Computed values

* rhombohedral CaCdC2O6 (R-3, no. 148): r²SCAN+D3(BJ) min. optical phonon freq. at Γ (imag. as negative) 89.70 1/cm, ε∞ (isotropic average) 2.877, n∞ (orientational average) 1.696, birefringence (ne − no) -0.201
* NaLiVF6 (P312): PET-OMat-S (machine-learned potential) min. optical phonon freq. at Γ (imag. as negative) 81.14 1/cm
* tetragonal Ru2CuAl3 (P4/mmm, no. 123): PBEsol min. optical phonon freq. at Γ (imag. as negative) 118.4 1/cm
* hexagonal Y3FeGa5 (P-62m, no. 189): SevenNet-l3i5 (machine-learned potential) min. optical phonon freq. at Γ (imag. as negative) 77.35 1/cm
* tetragonal Li4Cu3 (I4/mmm, no. 139): PET-OMat-S (machine-learned potential) min. optical phonon freq. at Γ (imag. as negative) 37.96 1/cm
* tetragonal Nb3Mo2Cu (P4/mmm, no. 123): PBEsol min. optical phonon freq. at Γ (imag. as negative) 86.04 1/cm
* orthorhombic MgCu2SnTe4 (Amm2, no. 38): SevenNet-l3i5 (machine-learned potential) min. optical phonon freq. at Γ (imag. as negative) 28.57 1/cm
* tetragonal Ti3NbRu3Co (P4mm, no. 99): MACE-MPA-0 (machine-learned potential) min. optical phonon freq. at Γ (imag. as negative) 61.03 1/cm
* orthorhombic Ba3BiAs4 (Immm, no. 71): optB88-vdW min. optical phonon freq. at Γ (imag. as negative) 44.96 1/cm
* orthorhombic PtCo3 (Imm2, no. 44): PET-OMat-S (machine-learned potential) min. optical phonon freq. at Γ (imag. as negative) 113.9 1/cm
* orthorhombic RbTl3I4 (Cmmm, no. 65): PBEsol min. optical phonon freq. at Γ (imag. as negative) 15.22 1/cm
* monoclinic Au4Ag2Cd3 (C2/m, no. 12): PET-OMAD-S (machine-learned potential) min. optical phonon freq. at Γ (imag. as negative) 24.75 1/cm
* NbTa2W5 (Pm): MACE-MPA-0 (machine-learned potential) min. optical phonon freq. at Γ (imag. as negative) 129.6 1/cm
* tetragonal Ti2Mn2Ni2GaAl (P-4m2, no. 115): LDA min. optical phonon freq. at Γ (imag. as negative) 160.6 1/cm
* Fe5Zn (Cmmm): MACE-MPA-0 (machine-learned potential) min. optical phonon freq. at Γ (imag. as negative) 96.58 1/cm
* InAu2Sb3 (Imm2): PET-OMat-S (machine-learned potential) min. optical phonon freq. at Γ (imag. as negative) 18.93 1/cm
* orthorhombic Ta3MnIr4 (Cmmm, no. 65): PET-OMat-S (machine-learned potential) min. optical phonon freq. at Γ (imag. as negative) 76.84 1/cm
* trigonal CdHg3Zn4S8 (P3m1, no. 156): PBEsol min. optical phonon freq. at Γ (imag. as negative) 17.96 1/cm
* hexagonal Hf3In (P63/mmc, no. 194): optB86b-vdW min. optical phonon freq. at Γ (imag. as negative) 74.06 1/cm, reflectivity R(λ = 589 nm) 51.58 %, refractive index at 589 nm 3.028, Im(ñ) at 589 nm 2.965, refractive index at 193 nm 1.658, Im(ñ) at 193 nm 2.133
* tetragonal Al2TeS (P4/mmm, no. 123): PBEsol min. optical phonon freq. at Γ (imag. as negative) -185.2 1/cm
* tetragonal InAlB2As4 (I-42m, no. 121): MACE-MPA-0 (machine-learned potential) min. optical phonon freq. at Γ (imag. as negative) 82.61 1/cm
* monoclinic Au2In2S3Te (C2, no. 5): r2SCAN min. optical phonon freq. at Γ (imag. as negative) 42.76 1/cm
* Ba2LuInAu2Te6 (C2/m): PBEsol min. optical phonon freq. at Γ (imag. as negative) 19.21 1/cm
* tetragonal CrCoFe6 (I4/mmm, no. 139): LDA (remark: doubtful) min. optical phonon freq. at Γ (imag. as negative) 175.6 1/cm